Computed values

Formula & Space group & Method & Formation energy [eV per atom] \\
\hline
Sm$_8$Bi$_3$O$_9$ & I$\bar{4}$m2 & r2SCAN+rVV10 & -3.1 \\